* gas-phase As(SiH3)3 fragmentation yielding As(SiH3)2 and SiH3: r²SCAN-D4//ωB97X-D3(BJ) (remark: not checked against measurements) ΔE_diss(0 K) 2.71 eV
* sinoite (Si2N2O), carbon substitutional on nitrogen (C_N), charge 0, spin 1/2, about C1 symmetry, nucleus: C with 3 Si at 1.80 to 1.81 Å, part of the defect and with the most spin: r²SCAN on HSE06 geometries (remark: in a test radical the isotropic part was over 25% off the all-electron value) isotropic ¹³C hyperfine coupling constant 108 MHz, dipolar ¹³C hyperfine coupling constant T (A∥ = a_iso + 2T) 67.5 MHz
* Mo(N(CH3)2) adsorbed on Mo/N-terminated β-Mo2N(001): optB88-vdW//rev-vdW-DF2 (remark: the same calculation in rev-vdW-DF2 missed its lab check) formation energy relative to Mo(s), CH4(g), NH3(g) and H2(g) 2.12 eV
* CoSi2 [Fm-3m], free-standing 0.75 nm thick (110) film, 4 atomic layers, with 5 O atoms/nm² adsorbed in an ordered layer on the top face, 300 K, current along [1-10]: r²SCAN (remark: not checked against measurements) ballistic conductance per width G/W at -0.2 eV relative to the Fermi level 6.39 G₀/nm, ballistic conductance per width G/W at -0.1 eV relative to the Fermi level 6.07 G₀/nm, ballistic conductance per width G/W at +0.1 eV relative to the Fermi level 6.39 G₀/nm, ballistic conductance per width G/W at +0.2 eV relative to the Fermi level 6.42 G₀/nm
* the reaction ScI3* + AlCl2* → AlCl2I* + ScI2* on Al/Sc-terminated Al3Sc(111): harmonic transition-state theory on optB88-vdW//rev-vdW-DF2 (remark: the same calculation in rev-vdW-DF2 missed its lab check on barriers; the barrier may be too low, as DFT didn't follow the whole path; a lower minimum lies just before the saddle) 200 °C forward rate constant per site at unit coverages, log10(k/s⁻¹) 4.3, 300 °C forward rate constant per site at unit coverages, log10(k/s⁻¹) 5.9, 400 °C forward rate constant per site at unit coverages, log10(k/s⁻¹) 7.0
* a-InGaZnO4 (cooling rate 270 K/ps), In atom (with a share of the trapped electrons; neighbours O at 2.12, 2.17, 2.24 and 2.29 Å; nearest metal Zn at 2.60 Å; 1.85 Å from the defect) at an O vacancy (charge 0; the missing O was bonded to 2 In, 1 Ga and 1 Zn; nearest metals Zn at 1.8 Å, In at 1.9 Å, In at 2.7 Å, Ga at 3.3 Å and Ga at 3.5 Å): r²SCAN (remark: not checked against measurements; a learned potential made the glass; includes a lasting rearrangement of the glass; with the core hole its sign may differ) In 1s XPS binding energy shift (initial-state approximation) referenced to the mean of all In sites in the defect-free film -0.26 eV, initial-state In 1s core-level binding energy shift relative to the same atom in the defect-free structure -0.30 eV
* gas-phase DEA pathway of CoCl(NH2) with CoCl⁻ as the ionic fragment and NH2 as the neutral fragment: r²SCAN-D4//ωB97X-D3(BJ) (remark: not checked against measurements; an electronic state is unsure) thermochemical reaction threshold ΔE(0 K) 1.84 eV
* Ta [Im-3m], relaxed [111] tensile loading at a fixed hydrostatic pressure of −2 GPa, stress and strain measured from equilibrium at that pressure: PBEsol true stress in tension at 10% strain 11.8 GPa, true stress in tension at 12.5% strain 14.0 GPa, true stress in tension at 15% strain 16.6 GPa, true stress in tension at 17.5% strain 19.1 GPa
* amorphous oxide with a metal composition of In:Ga:Zn = 5:1:3, O atom (neighbours Ga at 1.89 Å (which has 4 O), Zn at 2.02 Å (4 O), In at 2.24 Å (6 O), In at 2.35 Å (5 O); 3.54 Å from the defect) at an O vacancy holding one H (charge +1; as H on metal; the missing O was bonded to 3 In and 1 Zn; nearest metals Zn at 1.6 Å, In at 2.1 Å, In at 2.6 Å, Zn at 3.0 Å and In at 3.0 Å): HSE06 on r²SCAN geometries (remark: such values missed their lab check; a learned potential made the glass; the sign means little, as η is near 1) ¹⁷O quadrupole coupling C_Q (eQV_zz/h) 1.29 MHz, η (EFG) 0.97
* Mo in place of one Si atom in the top plane of the Si-terminated Mo3Si(110) surface: rev-vdW-DF2 (remark: this method missed its lab check on pure metals) substitutional energy of Mo at the Si site (μ_Mo and μ_Si from the pure solids) 2.67 eV, E_segr from a like site at 3.2 Å depth to this site (negative if exothermic) 0.58 eV
* gaseous Zn(nPr), name: propylzinc: ωB97X-D3(BJ) ZPVE 2.519 eV
* elementary step CH2N* → HCN* + H* on the Ni-terminated (100) surface of δ-Ni2Si (axes b < a < c): harmonic transition-state theory on r²SCAN+rVV10//rev-vdW-DF2 (remark: the same calculation in rev-vdW-DF2 missed its lab check on barriers) log10 k_fwd (s⁻¹) at 200 °C 7.0, log10 k_fwd (s⁻¹) at 300 °C 8.1, log10 k_fwd (s⁻¹) at 400 °C 8.8, common logarithm of the rate constant of the back reaction in s⁻¹ per site, at 300 °C and unit coverages 8.1